We ran r²SCAN+rVV10 on a free-standing (010) film of 6 cation layers cut from polar orthorhombic (Pca21) Hf0.5Zr0.5O2 (polar axis c, Hf and Zr in alternate planes, with 3 H2O taken up on each face per 27 Å² cell) (remark: not checked against measurements; some molecules are loosely bound and turn easily; sensitive to the arrangement of H) and found that its mean bond length of O bound to 4 cations (at the face with the higher vacuum level) is 2.17 Å, its mean Bader charge of O bound to 4 cations (at the face with the higher vacuum level) is -1.34 e, its mean bond length of OH bound to 1 cation (at the face with the higher vacuum level) is 2.02 Å, its mean Bader charge of OH bound to 1 cation (at the face with the higher vacuum level) is -0.66 e, its mean bond length of OH bound to 2 cations (at the face with the higher vacuum level) is 2.15 Å and its mean Bader charge of OH bound to 2 cations (at the face with the higher vacuum level) is -0.68 e.